First-principles data

P2/Ir(211) by optB88-vdW//rev-vdW-DF2 (remark: the same calculation in rev-vdW-DF2 missed its lab check; a pose with a barely broken bond is lower; some starts fell apart, so it may be short-lived) → ΔE$_{f}$ [PH$_{3}$(g)/H$_{2}$(g) reference] -3.81 eV
adsorbed CH$_{2}$CC on Si-terminated NbSi$_{2}$(10$\bar{1}$2) by RPBE//rev-vdW-DF2 (remark: the same calculation in rev-vdW-DF2 missed its lab check) → ΔE$_{f}$ [CH$_{4}$(g)/H$_{2}$(g) reference] 4.40 eV
Mo(CH3NCH2)(N(CH3)2)3 adsorbed on Mo(110) precovered with 14.3 Si per nm², cell cross-section 1.75 nm^2 by rev-vdW-DF2 (remark: this method missed its lab check on clean surfaces; an adsorbed state may be short-lived) → ΔE$_{form}$ (ref. Mo(s), CH$_{4}$(g), NH$_{3}$(g), H$_{2}$(g)) 6.64 eV, ΔΔE_ads vs. clean surface (positive = weaker binding) 1.95 eV
interstitial O near the interface of amorphous Al2O3 on amorphous InGaZnO4, 0.5 Å into the amorphous InGaZnO4 from interface 1, bonded to 1 O at charge +2, bonded to 2 Ga + 1 Zn at charge -2, Fermi level at the VBM of amorphous InGaZnO4, against O2 molecules by HISS (remark: one site in one model; includes a wider rearrangement of the stack; the defect moves or rebonds away from this site; not converged with the cell's size; not checked against measurements) → E^f (q = -2) 5.37 eV